First-principles data

At the hybrid DFT (HSE06) level, a Si dangling bond (backed by two O and one Si) with added S near the interface of SiO2 on Si(001) (model 2) (0.9 Å into the amorphous SiO2 from interface 1) (remark: one site in one model; the defect moves or rebonds away from this site; the site was built around H, so may be tight; a lower structure may be missing; the passivant also bonds to other atoms; includes a wider rearrangement of the stack; not checked against measurements) shows an Eb vs. free S atom (EF at Si midgap, positive if bound) of 2.85 eV and an energy required to remove S as a free atom with EF at the bottom of the Si conduction band of 3.97 eV. At the r²SCAN molecular dynamics level, one impact of a neutral 15 eV Ar atom on GaN(0001) covered with ¾ Cl per top-layer Ga (incident along the normal, on a line that passes 1.42 Å from Cl 1.8 Å above the top and 0.16 Å from Ga 0.1 Å below the top, slab at 0 K, depths below the host's highest atom, negative above it) (remark: one trajectory, not a mean) shows a potential energy change at 251.2 fs of 5.17 eV and a potential energy change at 335.4 fs of 5.19 eV.